DFT results

[r2SCAN] monoclinic NbO2 (C2/m, #12), (001) facet, top layer NbO3, then Nb: surface energy = 1.3 J/m²
[r2SCAN] Ta4VMn5 (P4/mmm), (110) surface, ending in Ta4VMn5 over Ta4VMn5: surface energy = 2.7 J/m²
[r2SCAN] cubic Fe3Ir (Fm-3m, #225), (100) facet, top layer half a plane of Fe, then FeIr: surface energy = 2.9 J/m²
[r2SCAN] trigonal Sc3As2S (P-3m1, #164), (10-10) facet, top layer Sc (out of ScAs), then As (out of ScAs) and ScS: surface energy = 1.4 J/m²